We ran transition-state theory on r2SCAN+rVV10 on (cyclopentadienyl)tris(dimethylamido)hafnium adsorbed on a full inhibitor layer of trimethoxy(propyl)silane (bound by Si(nPr)(OMe)3 + H* → SiC5H13O2* + CH4O; 2.5 per nm²), less one molecule per cell, on amorphous HfO2 with 6.7 OH per nm² (1.19 nm² cell, gas at 10 Pa) (remark: not checked against measurements; one patch of a glass that a learned potential made; with estimated vibrations) and found that its log10 of the equilibrium fractional coverage by the intact molecule, ignoring reactions (250 °C) is -5.9.
When hexamethyldisilazane adsorbed on OH-terminated amorphous SiO2 (4.1 OH nm⁻²) (1.45 nm² cell, gas at 10 Pa) is calculated with transition-state theory on HSE06-D3(BJ)//r2SCAN+rVV10 (remark: not checked against measurements; one patch of a glass that a learned potential made; the reference surface relaxed to a lower form; the slab has a lower form), the log10 of the equilibrium fractional coverage by the intact molecule, ignoring reactions (250 °C) is -3.2.
We ran transition-state theory on optB88-vdW//r2SCAN+rVV10 on RuO4 adsorbed on a full inhibitor layer of 1,2,4-triazole (bound by triazole + NH2* → C2H2N3* + NH3; 3.4 per nm²) on a-Si3N4 with an areal density of 4.3 per nm² for NH2 and 4.3 per nm² for NH (1.16 nm² cell, gas at 10 Pa) (remark: not checked against measurements; one patch of a glass that a learned potential made; the slab has a lower form; with estimated vibrations) and found that its log10 of the equilibrium fractional coverage by the intact molecule, ignoring reactions (250 °C) is -5.7.
We ran transition-state theory on rev-vdW-DF2//r2SCAN+rVV10 on (cyclopentadienyl)tris(dimethylamido)hafnium adsorbed on a full inhibitor layer of CF3COOH (bound by CF3COOH → C2O2F3* + ½ H2; 6.1 per nm²), less one molecule per cell, on clean (111) facet of Cu (1.48 nm² cell, gas at 10 Pa) (remark: not checked against measurements; the adsorbed precursor is ionized, so this holds only at about one per cell; with estimated vibrations) and found that its log10 of the equilibrium fractional coverage by the intact molecule, ignoring reactions (250 °C) is -7.0.
When HfCl4 adsorbed on a full inhibitor layer of trimethoxy(propyl)silane (bound by Si(nPr)(OMe)3 → SiC5H13O2* + CH3O*; 1.7 per nm²) on clean TiN(100) (1.78 nm² cell, gas at 10 Pa) is calculated with transition-state theory on rev-vdW-DF2//r2SCAN+rVV10 (remark: not checked against measurements; its electronic state is in doubt; with estimated vibrations), the log10 of the equilibrium fractional coverage by the intact molecule, ignoring reactions (250 °C) is -8.9.
When tricarbonyl(trimethylenemethane)ruthenium adsorbed on a full inhibitor layer of butylphosphonic acid (bound by BuPO3H2 → PC4H10O3* + ½ H2; 5.7 per nm²), less one molecule per cell, on bare Ru(0001) (1.57 nm² cell, gas at 10 Pa) is calculated with transition-state theory on optB88-vdW//r2SCAN+rVV10 (remark: not checked against measurements; the reference layer relaxed to a lower form; with estimated vibrations), the log10 of the equilibrium fractional coverage by the intact molecule, ignoring reactions (250 °C) is -8.6.
We ran transition-state theory on rev-vdW-DF2//r2SCAN+rVV10 on MoCl5 adsorbed on a full inhibitor layer of methanesulfonic acid (bound by MeSO3H + OH* → CH3SO3* + H2O; 3.6 per nm²) on OH-terminated amorphous Al2O3 (7.2 OH nm⁻²) (1.11 nm² cell, gas at 10 Pa) (remark: not checked against measurements; one patch of a glass that a learned potential made; the slab has a lower form; with estimated vibrations) and found that its log10 of the equilibrium fractional coverage by the intact molecule, ignoring reactions (400 °C) is -9.7.
When H2O adsorbed on a full inhibitor layer of acetic acid (bound by AcOH → C2H3O2* + ½ H2; 7.4 per nm²) on clean (110) facet of W (1.48 nm² cell, gas at 10 Pa) is calculated with transition-state theory on rev-vdW-DF2//r2SCAN+rVV10 (remark: r2SCAN+rVV10 missed its lab check on layers' densities and losses), the log10 of the equilibrium fractional coverage by the intact molecule, ignoring reactions (250 °C) is -10.6.